Computed values

## AlClI$_{2}$ adsorbate on D0₂₃-type ZrAl$_{3}$(110), Al termination
rev-vdW-DF2 results
remark: some starts fell apart, so it may be short-lived
shortest Al-Zr distance (adsorbate Al, surface Zr): 2.79 Å
d$_{min}$(Al_ads-Al_surf): 2.84 Å
shortest Cl-Al distance (adsorbate Cl, surface Al): 2.37 Å
shortest I-Al distance (adsorbate I, surface Al): 2.88 Å
adsorbate Al–Cl bond length: 2.39 Å
maximum Al-I bond length within the adsorbate: 2.75 Å